Simulation summary

Compound  Case  Functional  Remark  Frozen-ion piezoelectric constant e33 [C m⁻²]  Internal-strain contribution to the piezoelectric constant e33 [C m⁻²]
polar orthorhombic (Pca21) Hf0.25Zr0.75O2 with Sc on 12.5% of the cation sites and compensating vacancies on 3.12% of the O sites  stress-free, one quasi-random Zr21Hf7Sc4O62 cell, single domain, axis 1 the long one and 3 along the polarization as counted from fluorite  r2SCAN+rVV10  functionals disagree widely  0.51  -0.64